First-principles data

hydroxylated (001) face of anatase-phase TiO2 bearing 4.7 terminal OH groups per square nanometer, Ti atom (in I2Ti; bonded to 2 I, and to 2 O of the surface) of the adsorbed product of the step O-H* + O-TiI3* → (O)2TiI2* + HI (earlier: TiI4 binds at O-H and loses I as HI), surface coverage 0.78 nm⁻² | PBEsol ΔSCF on r2SCAN+rVV10 geometries (remark: its lab check passed, but had no case like this; the real surface's full reconstruction is left out; its calibration, in a metal, may not carry over; the product may have lower forms; less sure for a transition metal in a compound) | Ti 2p3/2 binding energy (referenced to the vacuum level of the adsorbate-free surface, calibrated to one measured line): 462.17 eV
bare TiN(100), surface Ti atom (bonded to 5 N, and to P of the adsorbate; 0.1 Å below the adsorbate-free surface's top heavy atom) beside reacted PCl3 (split into Cl2P (on Ti) and Cl (on Ti)), coverage 0.86 per nm² | PBEsol ΔSCF on r2SCAN+rVV10 geometries (remark: its lab check passed, but had no case like this; its calibration, in a metal, may not carry over; other products may be lower) | Ti 2p3/2 binding energy (referenced to the Fermi level, calibrated to one measured line): 454.73 eV